DFT results

At the DFT-r2SCAN level, Zn2SnO4 (P4122) with Zr on 6.25% of the Zn sites (1.5×10²¹ cm⁻³) (periodic array of neutral dopants, site beside 6 O, at the undoped r2SCAN lattice, site symmetry 2) (remark: not checked against measurements; another form is close in energy, and other methods may prefer it) shows an interatomic distance from Zr averaged over its first nearest neighbors (1NN) of 2.107 Å, a smallest interatomic separation between Zr and its nearest neighbors (NN) of 2.025 Å, a longest Zr nearest-neighbor bond length of 2.201 Å, a displacement of the Zr atom from its ideal lattice site of 0.09 Å, an average nearest-neighbor distance of the replaced atom in the undoped crystal of 2.123 Å and a mean Δa/a$_0$ (free cell) of 0.928 %.